MnO [No. 119]
functional: PBE
largest atomic spin magnetic moment: 3.905 Bohr magnetons
lab value: MnO (phase not stated): ordered moment = 4.58 μB (for Mn, type-II antiferromagnetic phase)

Cu2FeSiTe4 [No. 42], +1.6% biaxial strain parallel to (001), zero out-of-plane strain
functional: PBEsol
largest atomic spin magnetic moment: 2.849 Bohr magnetons
energy relative to the unstrained structure: 4.779 meV per atom
half-trace of the in-plane stress tensor (compression negative): 1.929 GPa